r²SCAN+rVV10 run on KPtGa2 (P21/c), (100) surface plane finished: work function = 2.64 eV